DFT results

YAuGe [P6<sub>3</sub>mc]; PBEsol; energy of formation: -0.9 eV per atom
zinc blende BP [F-43m], [111] axis strained uniaxially by -3%; PBEsol; calculated band gap: 0.8 eV [observed: unstrained BP (F-43m): band gap 2.0 eV (298 K)]
WTiN [Pmn21]; r2SCAN; longitudinal speed of sound in a polycrystal: 6.539 km/s; transverse speed of sound in a polycrystal: 3.628 km/s; elastic Debye temperature: 525.5 K
ScInN2 [P-4m2], +2.4% uniaxial strain along [001], other dimensions held; PBE; calculated band gap: 1.1 eV
AlBP<sub>2</sub> [P-4m2]; PBE+D3(BJ); volume: 16 Å³ per atom
cubic Rb₂NaRhF₆ [Fm3̄m], in the K₂NaRhF₆ lattice; LDA; calculated smallest direct gap: 1.832 eV
B<sub>2</sub>AsN [P-4m2]; PET-OMAD-S (machine-learned potential); shear modulus (Hill average): 136.3 GPa; Young's modulus (Hill average): 331.9 GPa; highest zone-centre vibration of the computed cell: 947.2 cm⁻¹; energy of mixing from BN and BAs in the F-43m structure: 710.2 meV/atom; Poisson's ratio (Hill average): 0.217; longitudinal speed of sound in a polycrystal: 8.839 km/s
CdAs<sub>2</sub> [I4<sub>1</sub>22], -0.8% (001) biaxial strain; PBEsol; volume: 24 Å³ per atom